MgZn3S3Te (Pmn21) by MACE-MPA-0 (machine-learned potential) => volume per atom 23 Å^3/atom
Hf2S3 (R-3m) by rev-vdW-DF2 => density of states within about 0.2 eV of the Fermi energy 0.283 states/eV per atom
Au2AgCoIn2 intermetallic (P-4m2, No. 115) by HSE06 (remark: not the ground state) => lowest ω_opt(Γ) (< 0 if imaginary) 60.48 1/cm
GeSi3C4 (P-4m2, No. 115), under uniaxial strain of +3% in the [001] direction, other dimensions fixed by GFN1-xTB (tight binding) => strain energy 10.01 meV per atom, uniaxial stress (+ tensile, − compressive) 9.165 GPa
Mg2Zn2SSe3 (P3m1), -2% uniaxial strain along [11-20] by HSE06 => theoretical E_gap 2.6 eV
CuRhPt2Al4 intermetallic (P4mm, No. 99) by optB86b-vdW (remark: doubtful: it includes the strain energy of another functional's geometry) => formation enthalpy -0.8 eV per atom
Sc6O (P-31m) by r²SCAN => ρ_ph(300 K) in the ab plane 144.2 μΩ·cm, e-ph resistivity at 300 K (I ∥ c) 36.06 μΩ·cm, electron-phonon coupling constant λ 0.498, electronic mean free path at T = 300 K 1.858 nm
hafnium titanium zirconium nitride Hf2Ti3ZrN6 (P-3m1, No. 164) by r²SCAN => volume per atom 11 Å^3/atom
ScNbW4 intermetallic (F-43m, No. 216) by HSE06 => density of states within about 0.2 eV of the Fermi energy 0.278 states/eV per atom
calcium cobalt silver germanide CaCoAgGe2 (F222, No. 22) by r²SCAN (remark: doubtful) => volume per atom 19 Å^3/atom
MgZnZr2Rh2 intermetallic (Imma, No. 74) by vdW-DF3-opt1 => density of states within about 0.4 eV of the Fermi energy 0.617 states/eV per atom, mixing enthalpy with respect to P4/nmm MgZrRh and P4/nmm ZnZrRh 1.115 meV per atom
LaYGa2In2 (P-3m1) by PBEsol => formation enthalpy -0.6 eV per atom